First-principles data

At the r2SCAN+U and HSE06 level, BaMn$_2$O(PO$_4$)$_2$ (C2, #5) shows a highest transverse thin-film piezoelectric coefficient e$_{31}$,f of 0.45 C/m2 and a max. energy harvesting FoM of 2.6 GPa.